| crystal | space group | system | theory | remark | result |
|---|---|---|---|---|---|
| CoAuAg2 | Pmm2 | on the lattice of IrAuAg2 | optB88-vdW | doubtful | mean Fermi velocity 2.331 10⁵ m/s |
| tetragonal Pb₃ZrPtSe₇ | I4mm | - | r2SCAN | - | density of states within about 0.4 eV of the Fermi level 0.298 states/eV per atom |
| tetragonal Hf₂SiN₄ | I-42d | - | PET-MAD-S 1.6 (machine-learned potential) | without LO-TO splitting | highest zone-center phonon frequency 851 cm⁻¹ |
| WMoTe₄ | - | free-standing 2D crystal, uniaxial ε = +3% along the shortest lattice translation | GLLB-SC | doubtful: the k-points may have missed a band edge, or a crossing of bands | calculated smallest direct gap 1.359 eV |